Simulation summary

compound  space group  case  theory  remark  result
monoclinic CrPO4F  C2/c  N replacing O (site 1 of 2), substitution level 1/16  GW (G0W0 from r2SCAN)  -  calculated gap between filled and empty levels 1.073 eV
As2Se5  Fdd2  Sb substituting for Se (next to 1 As and 1 Se), 1 in 20  LDA  -  calculated gap between filled and empty levels 0.182 eV
triclinic SnSi5  P1  Ge replacing Si (site 8 of 10), substitution level 1/30  PBEsol  -  calculated gap between filled and empty levels 0.075 eV
monoclinic Y2VO5  C2/c  Ta replacing Y (6-fold site), substitution level 1/8  HSE06  -  calculated gap between filled and empty levels 2.302 eV; net spin moment of the cell 6 μB; largest spin moment on one atom 1.524 μB
rhombohedral Al5As3Sb2  R3m  neutral vacancy on the As sublattice (site 2 of 3), 40-atom simulation cell  r2SCAN  -  calculated gap between filled and empty levels 0.000 eV
Ga2AlAs3  R3  Cd substituting for Al (site 2 of 2), 1 in 4  HSE06  -  calculated gap between filled and empty levels 0.000 eV
trigonal Li2TiF6  P-31m  O replacing F, 16.7% O substitution  HSE06  -  calculated gap between filled and empty levels 3.351 eV; net spin moment of the cell 1 μB; largest spin moment on one atom 0.837 μB
Ag2ZnSnS2Te2  Fmm2  Sb substituting for Sn, 1 in 4  LDA  -  calculated gap between filled and empty levels 0.000 eV
CuB2C8N8  -  neutral vacancy on the C sublattice (site 1 of 3) in a sheet, 19-atom simulation cell  r2SCAN+D4  -  calculated gap between filled and empty levels 1.618 eV
monoclinic Ba2In2O5  C2/m  K replacing Ba, 25% K substitution  PBEsol  -  calculated gap between filled and empty levels 0.569 eV
triclinic In5Ga3Sb8  P1  Sn replacing Ga (site 3 of 3), substitution level 1/6  SCAN+rVV10  -  calculated gap between filled and empty levels 0.000 eV
rhombohedral In4P3Sb  R3m  neutral vacancy on the Sb sublattice, 32-atom simulation cell  HSE06  -  calculated gap between filled and empty levels 0.000 eV
triclinic B24AuSi7  P1  intermediate defect pair  LDA  -  calculated gap between filled and empty levels 0.056 eV
monoclinic In5AlP3Sb3  Cm  Sn replacing Sb (next to 4 In), substitution level 1/9  HSE06  -  calculated gap between filled and empty levels 0.000 eV
orthorhombic PbSn3Se4  Cmmm  neutral Pb-on-Sn antisite defect (site 1 of 2), 32-atom simulation cell  LDA  -  calculated gap between filled and empty levels 0.000 eV
Ag2Mo2O7  P-1  Hg substituting for Ag (5-fold site), 1 in 8  PBEsol  -  calculated gap between filled and empty levels 0.000 eV
hexagonal WO3  P6/mmm  Hf replacing W, 16.7% Hf substitution  PBEsol  -  calculated gap between filled and empty levels 0.000 eV
orthorhombic Ba2InGaO5  Ima2  Zn replacing Ga, substitution level 1/4  HSE06  doubtful: the run may have ended in a false, metastable or unconverged electronic or spin state  calculated gap between filled and empty levels 0.000 eV; net spin moment of the cell 0.500 μB; largest spin moment on one atom 0.151 μB
triclinic In3GaP2Sb2  P1  Sn replacing Sb (site 2 of 2), substitution level 1/8  HSE06  -  calculated gap between filled and empty levels 0.000 eV
orthorhombic Ga8AsSb7  Amm2  neutral vacancy on the Sb sublattice (site 2 of 4), 32-atom simulation cell  r2SCAN  -  calculated gap between filled and empty levels 0.000 eV
trigonal Mo3S5Se  P3m1  As replacing S (site 2 of 5), substitution level 1/20  LDA  -  calculated gap between filled and empty levels 0.000 eV
monoclinic Cs2PdSb2  C2/c  Ir replacing Pd, substitution level 1/6  LDA  -  calculated gap between filled and empty levels 0.136 eV
monoclinic Hf4SSeTe6  Pm  In replacing Hf (site 2 of 4), 25% In substitution  GAM  -  calculated gap between filled and empty levels 0.000 eV
trigonal RbAg3Se2  P-3m1  Cl replacing Se, substitution level 1/12  DD-r2SCANH  -  calculated gap between filled and empty levels 1.566 eV; net spin moment of the cell 1 μB; largest spin moment on one atom 0.150 μB